Simulation summary

compound	system	method	remark	kiz (Maxwellian, Te = 2 eV) [m³/s]	kiz (Maxwellian, Te = 3 eV) [m³/s]	kiz (Maxwellian, Te = 5 eV) [m³/s]	kiz (Maxwellian, Te = 10 eV) [m³/s]
gaseous Ru(CO)3(NH3)	name: amminetricarbonylruthenium	binary-encounter-Bethe (BEB) theory on G0W0 levels//ωB97X-D3(BJ)	not checked against measurements	1.3e-15	7e-15	3.3e-14	1.5e-13
gaseous TeO	name: tellurium monoxide	binary-encounter-Bethe (BEB) theory on G0W0 levels//ωB97X-D3(BJ)	not checked against measurements	2.6e-16	1.9e-15	1.1e-14	5.1e-14